Calculations on Br6 Hg7 P4 Sn1 (P2_13, no. 198) with r2SCAN+rVV10 yield a formation energy of -0.42 eV/atom.

With r²SCAN, we obtain for K1 O6 Ra1 Sb1 Zr1 (P4/nmm, no. 129) a formation energy of -2.67 eV/atom.

Calculations on Bi1 Lu2 O2 (Amm2, no. 38) with r2SCAN+rVV10 yield a formation energy of -2.87 eV/atom.

Calculations on In1 N1 Zr4 (P2/m, no. 10) with r²SCAN yield a formation energy of -0.80 eV/atom.

Calculations on tetragonal tungsten bronze Ba3Ta5O15 with r²SCAN yield a formation energy of -3.27 eV/atom.

With r²SCAN, we obtain for Mo24 Se31 (R3, no. 146) a formation energy of -0.57 eV/atom.

Calculations on As4 Cs1 Ru4 Sr1 (P4/mmm, no. 123) with r²SCAN yield a formation energy of -0.64 eV/atom.

Calculations on B6 N6 Na1 S6 Ti12 (P-62m, no. 189) with r²SCAN yield a formation energy of -1.51 eV/atom.

Calculations on MgVRh2 (Fm-3m) with r²SCAN yield a formation energy of -0.46 eV/atom.

Calculations on Cs1 Sb1 Sc2 Te2 (P-3m1, no. 164) with r²SCAN yield a formation energy of -1.34 eV/atom.

Calculations on TlSc3Zr2N4 (P63/mmc) with r²SCAN yield a formation energy of -1.73 eV/atom.

With r²SCAN, we obtain for sodium yttrium sulfide (NaYS2) (R-3m, no. 166) a formation energy of -2.15 eV/atom.